At the RPBE level, CuNiSe₂ in No. 156 (remark: on (01−12)) shows a zero-charge potential calculated with the RPBE functional of 0.30 V and a RPBE electric double-layer capacitance of 13.8 μF/cm².